First-principles data

- I on S's site in free-standing monolayer 1T-HfS2: r2SCAN+rVV10 (remark: depends on the cell's size; not checked against measurements) formation energy of the neutral defect relative to solid I and α-S 1.21 eV
- Cr on Pt's site in free-standing monolayer 1T-PtSe2: r2SCAN+rVV10 (remark: a lower bound, as the guest's own compounds aren't counted; not checked against measurements) formation energy at q = 0 under platinum-rich conditions with body-centered cubic chromium as the Cr source -0.16 eV, formation energy at q = 0 under selenium-rich conditions with body-centered cubic chromium as the Cr source -1.22 eV
- in-layer selenium interstitial in freestanding single-layer 2H-WSe2 biaxially compressed by 2%: r2SCAN+rVV10 (remark: the same atoms are lower as another defect; not checked against measurements) neutral defect formation energy relative to bulk Se 7.30 eV, formation energy of the neutral defect under W-rich conditions 8.09 eV, formation energy of the neutral defect under Se-rich conditions 7.30 eV
- single titanium atom adsorbed on a suspended GaS monolayer: rev-vdW-DF2 (remark: not checked against measurements) E_form of the neutral defect relative to bulk hcp Ti 1.93 eV
- atomic chlorine adsorbed on a freestanding monolayer of gray arsenic: rev-vdW-DF2 (remark: not checked against measurements) neutral defect formation energy referenced to Cl2 gas -0.33 eV
- In substituting for W in free-standing monolayer 2H-WS2: rev-vdW-DF2 (remark: not checked against measurements) formation energy when neutral (from solid In and bcc W) 5.32 eV
- Zr on Mo's site beside a vacancy of S in free-standing monolayer 2H-MoS2: r2SCAN+rVV10 (remark: a lower bound, as the guest's own compounds aren't counted; not checked against measurements) neutral defect formation energy under Mo-rich conditions, with μ_Zr referenced to hcp Zr 0.82 eV, neutral defect formation energy under S-rich conditions, with μ_Zr referenced to hcp Zr -0.56 eV
- isolated copper adatom on an unsupported 2H-MoSe2 monolayer: rev-vdW-DF2 (remark: not checked against measurements) neutral defect formation energy referenced to fcc Cu 2.34 eV
- fluorine adatom on free-standing single-layer phosphorene: DFT-HSE06 (remark: not checked against measurements) neutral defect formation energy referenced to F2 gas -1.88 eV
- Pt-for-Pd substitution in suspended single-layer penta-PdS2: rev-vdW-DF2 (remark: a lower bound, as the guest's own compounds aren't counted; not checked against measurements) defect formation energy in the neutral charge state, S-rich limit, bulk fcc Pt as the Pt reservoir -0.67 eV, defect formation energy in the neutral charge state, Pd-rich limit, bulk fcc Pt as the Pt reservoir -0.09 eV
- Te-site vacancy in a freestanding trigonal-prismatic (2H) WTe2 monolayer: rev-vdW-DF2 (remark: not checked against measurements) neutral defect formation energy relative to bulk Te 2.31 eV
- a vacancy on an inner site of N in free-standing monolayer MoSi2N4: DFT-HSE06 (remark: not checked against measurements) neutral defect formation energy referenced to N2 gas 4.11 eV
- Bi substituting for Te in free-standing monolayer 2H-MoTe2: DFT-HSE06 (remark: a lower bound, as the guest's own compounds aren't counted; not checked against measurements) formation energy of the neutral defect (Mo-rich, Bi from solid Bi) 1.09 eV, formation energy of the neutral defect (Te-rich, Bi from solid Bi) 1.59 eV
- OH on Se's site in free-standing monolayer 1T-HfSe2: r2SCAN+rVV10 (remark: depends on the cell's size; a lower bound, as the guest's own compounds aren't counted; not checked against measurements) zero-charge formation energy under hafnium-rich conditions, with oxygen from O2 gas and hydrogen from H2 gas -4.09 eV, zero-charge formation energy under selenium-rich conditions, with oxygen from O2 gas and hydrogen from H2 gas -1.89 eV
- Sn on O's site in free-standing monolayer SnO: rev-vdW-DF2 (remark: the same atoms are lower as another defect; depends on the cell's size; not checked against measurements) formation energy when neutral (from α-Sn and O2 gas) 5.36 eV, formation energy of the neutral defect under Sn-rich conditions 2.73 eV, formation energy of the neutral defect under O-rich conditions 7.98 eV
- Au atom adsorbed on the surface of a freestanding 1T-ZrS2 monolayer: rev-vdW-DF2 (remark: depends on the cell's size; not checked against measurements) neutral defect formation energy referenced to fcc Au 1.75 eV